{"compound": "WC-type MoN", "space_group": "#187", "system": "W atom occupying a Mo lattice site (WMo), 25% W doping", "method": "PBE+SOC", "average DOS within approximately ±0.4 eV of the Fermi level [states/eV per atom]": 0.565}
{"compound": "ordered Nb0.5Ta0.5Co3", "space_group": "#123", "method": "DFT (PBEsol)", "average DOS within approximately ±0.4 eV of the Fermi level [states/eV per atom]": 1.058}
{"compound": "TiVSi4", "space_group": "#13", "method": "DFT (PBEsol)", "average DOS within approximately ±0.4 eV of the Fermi level [states/eV per atom]": 0.371}
{"compound": "WGeSi", "space_group": "#107", "system": "neutral Ge vacancy (VGe), simulation box of 27 atoms", "method": "AM05", "average DOS within approximately ±0.4 eV of the Fermi level [states/eV per atom]": 0.341}
{"compound": "In2Te3", "space_group": "#71", "method": "DFT (PBE)", "average DOS within approximately ±0.4 eV of the Fermi level [states/eV per atom]": 0.520}
{"compound": "TaWSi4", "space_group": "#12", "system": "Nb atom occupying a W lattice site (NbW), 16.7% Nb doping", "method": "DFT (PBEsol)", "average DOS within approximately ±0.4 eV of the Fermi level [states/eV per atom]": 0.247}
{"compound": "ordered Sn0.125Si0.375Ge0.5", "space_group": "#160", "system": "Al atom occupying a Sn lattice site (AlSn), sublattice concentration 1/4", "method": "GFN1-xTB (tight binding)", "average DOS within approximately ±0.4 eV of the Fermi level [states/eV per atom]": 0.136}
{"compound": "TaMoSe4", "space_group": "#187", "system": "Te atom occupying a Se lattice site (TeSe) (next to 3 Ta), sublattice concentration 1/16", "method": "PBE+D3(BJ)", "remark": "doubtful", "average DOS within approximately ±0.4 eV of the Fermi level [states/eV per atom]": 0.369}
{"compound": "HfTeSe", "space_group": "#156", "method": "DFT (LDA)", "average DOS within approximately ±0.4 eV of the Fermi level [states/eV per atom]": 0.224}
{"compound": "HfZr2TiNbN5", "space_group": "#44", "method": "DFT (r2SCAN)", "average DOS within approximately ±0.4 eV of the Fermi level [states/eV per atom]": 0.379, "mixing energy relative to HfTi3NbN5 and HfZr3NbN5 in the Imm2 structure [meV/atom]": 15.64}
{"compound": "MnCoNi6", "space_group": "#123", "method": "DFT (PBEsol)", "average DOS within approximately ±0.4 eV of the Fermi level [states/eV per atom]": 1.209, "spin polarisation in the vicinity of the Fermi level [%]": -43.88, "highest spin moment of any atom [μB]": 3.232}
{"compound": "WSiC2", "space_group": "#156", "system": "B atom occupying a Si lattice site (BSi) (site 2 of 2), sublattice concentration 1/8", "method": "DFT (LDA)", "average DOS within approximately ±0.4 eV of the Fermi level [states/eV per atom]": 0.357}
{"compound": "AuBe", "space_group": "P213", "system": "In substituting for Au, 1 in 16", "method": "DFT (PBE)", "average DOS within approximately ±0.4 eV of the Fermi level [states/eV per atom]": 0.151}
{"compound": "AgTa2Sb3", "space_group": "#115", "system": "Mg atom occupying an Ag lattice site (MgAg), sublattice concentration 1/4", "method": "DFT (r2SCAN)", "average DOS within approximately ±0.4 eV of the Fermi level [states/eV per atom]": 0.453}
{"compound": "alpha-SnO", "space_group": "P4/nmm", "system": "H substituting for O, under -0.75% of biaxial strain in the (001) plane, 5% H", "method": "PBE+D3(BJ)", "average DOS within approximately ±0.4 eV of the Fermi level [states/eV per atom]": 0.075}
{"compound": "TaWS2Se2", "space_group": "#156", "system": "Sb atom occupying a Se lattice site (SbSe) (next to 3 W), sublattice concentration 1/8", "method": "DFT (r2SCAN)", "average DOS within approximately ±0.4 eV of the Fermi level [states/eV per atom]": 0.542}
{"compound": "TaNbCN", "space_group": "Pm", "system": "neutral Nb vacancy (site 1 of 3), 24-atom cell", "method": "DFT (PBEsol)", "average DOS within approximately ±0.4 eV of the Fermi level [states/eV per atom]": 0.337}
{"compound": "NbVW2", "space_group": "#10", "system": "Re atom occupying a W lattice site (Re_W) (next to 4 V and 4 W), 6.25% Re doping", "method": "r2SCAN+SOC", "average DOS within approximately ±0.4 eV of the Fermi level [states/eV per atom]": 0.714}
{"compound": "TaSiAs", "space_group": "#129", "system": "ε_biaxial = +1%, strain plane (001)", "method": "DFT (PBEsol)", "average DOS within approximately ±0.4 eV of the Fermi level [states/eV per atom]": 0.247}
{"compound": "TiTaCN", "space_group": "#160", "method": "DFT (PBE)", "average DOS within approximately ±0.4 eV of the Fermi level [states/eV per atom]": 0.324}
{"compound": "C49 HfSi2", "space_group": "#63", "system": "neutral Si vacancy (VSi) (next to 6 Hf and 2 Si), simulation box of 30 atoms", "method": "optB88-vdW", "average DOS within approximately ±0.4 eV of the Fermi level [states/eV per atom]": 0.241}
{"compound": "Nb4RuAlC2", "space_group": "#164", "system": "B atom occupying a C lattice site (BC) (site 1 of 3), 25% B doping", "method": "DFT (PBEsol)", "remark": "doubtful: the average over energy may be far from the value at the Fermi level itself, and can even change the other way", "average DOS within approximately ±0.4 eV of the Fermi level [states/eV per atom]": 0.487}
{"compound": "InGa6As2Sb5", "space_group": "#160", "system": "Se atom occupying a Sb lattice site (SeSb) (site 2 of 5), 20% Se doping", "method": "DFT (PBEsol)", "average DOS within approximately ±0.4 eV of the Fermi level [states/eV per atom]": 0.134}
{"compound": "NaTi2O4", "space_group": "#227", "method": "AM05", "average DOS within approximately ±0.4 eV of the Fermi level [states/eV per atom]": 0.331}
{"compound": "Ge5C", "space_group": "#2", "system": "neutral C vacancy (VC), simulation box of 24 atoms", "method": "DFT (PBE)", "average DOS within approximately ±0.4 eV of the Fermi level [states/eV per atom]": 0.195}
{"compound": "Ge2SbGaTe5", "space_group": "P3m1", "method": "DFT (r2SCAN)", "average DOS within approximately ±0.4 eV of the Fermi level [states/eV per atom]": 0.291}
{"compound": "ThCr4Al8", "space_group": "#139", "method": "LAK", "average DOS within approximately ±0.4 eV of the Fermi level [states/eV per atom]": 0.516, "spin polarisation in the vicinity of the Fermi level [%]": -13.49, "highest spin moment of any atom [μB]": 1.280}
{"compound": "Ni6CuIn2Au3", "space_group": "#25", "method": "DFT (PBEsol)", "average DOS within approximately ±0.4 eV of the Fermi level [states/eV per atom]": 0.802}
{"compound": "ordered In0.5Ga0.5Te", "space_group": "#10", "system": "neutral O at an interstitial site (O_i), simulation box of 24 atoms", "method": "DFT (PBEsol)", "average DOS within approximately ±0.4 eV of the Fermi level [states/eV per atom]": 0.406}
{"compound": "Zr5Al2C3", "space_group": "#166", "system": "N atom occupying a C lattice site (NC) (site 1 of 2), sublattice concentration 1/9", "method": "DFT (r2SCAN)", "average DOS within approximately ±0.4 eV of the Fermi level [states/eV per atom]": 0.290}
{"compound": "WTe2", "space_group": "#31", "system": "Sb atom occupying a Te lattice site (SbTe) (site 4 of 4), 12.5% Sb doping", "method": "PBE+D3(BJ)", "average DOS within approximately ±0.4 eV of the Fermi level [states/eV per atom]": 0.300}
{"compound": "Zr3O", "space_group": "#182", "system": "neutral C at an interstitial site (C_i), simulation box of 24 atoms", "method": "DFT (PBE)", "average DOS within approximately ±0.4 eV of the Fermi level [states/eV per atom]": 0.690}